{"compound": "Mg2S8TiY3", "space_group": "R-3m", "system": "(10-11)-oriented surface, terminated by half a plane of Y over Mg, from the bulk band edges", "method": "r²SCAN", "electron affinity (EA) [eV]": 3.5}
{"compound": "Ba2Fe3O8Y", "space_group": "P4/mmm", "system": "(102)-oriented surface, terminated by half a plane of FeO over Ba, from the bulk band edges", "method": "HSE06", "electron affinity (EA) [eV]": 2.6}
{"compound": "rock-salt barium telluride", "system": "(100)-oriented surface, terminated by BaTe over BaTe, from the bulk band edges", "experiment": "BaTe (cubic, Fm-3m): electron affinity 1.43 eV (298 K)", "method": "r2SCAN+rVV10", "electron affinity (EA) [eV]": 2.7}
{"compound": "Mg2Sn2As3P", "space_group": "C2", "system": "(001) surface, ending in half a plane of As over Mg, from the bulk band edges", "method": "r2SCAN+rVV10", "electron affinity (EA) [eV]": 3.6}
{"compound": "PtP2O7 (platinum pyrophosphate)", "space_group": "P21/c", "system": "(001)-oriented surface, terminated by half a plane of O over O, P, PO2, half a plane of O and O, from the bulk band edges", "method": "r²SCAN", "electron affinity (EA) [eV]": 8.0}
{"compound": "CdSeTe4Zn4", "space_group": "Imm2", "system": "(010)-oriented surface, terminated by Te over Zn and CdSe, from the bulk band edges", "method": "r2SCAN+rVV10", "electron affinity (EA) [eV]": 3.9}
{"compound": "CsMgBr3 (cesium magnesium bromide)", "space_group": "P63/mmc", "system": "(21-30)-oriented surface, terminated by half a plane of Br over Br (out of CsBr), Cs (out of CsBr), half a plane of Br and 2 Mg, from the bulk band edges", "method": "HSE06", "electron affinity (EA) [eV]": 1.8}
{"compound": "Lu2O6W", "space_group": "P2/c", "system": "(10-1)-oriented surface, terminated by 2 O over W, from the bulk band edges", "method": "HSE06", "electron affinity (EA) [eV]": 4.0}
{"compound": "Ga2MgO6Te", "space_group": "C2/c", "system": "(100)-oriented surface, terminated by Ga over O, from the bulk band edges", "method": "HSE06", "electron affinity (EA) [eV]": 2.4}
{"compound": "CrHgO6Pb2", "space_group": "P-1", "system": "(001)-oriented surface, terminated by O over PbO, from the bulk band edges", "method": "HSE06", "electron affinity (EA) [eV]": 4.2}
{"compound": "CuCrHfS4", "space_group": "Imma", "system": "(110) surface, ending in half a plane of Cu over S, from the bulk band edges", "method": "r²SCAN", "electron affinity (EA) [eV]": 5.0}
{"compound": "GeO6SrTe", "space_group": "P312", "system": "(0001)-oriented surface, terminated by half a plane of Sr over 3 O, from the bulk band edges", "method": "r²SCAN", "electron affinity (EA) [eV]": 0.8}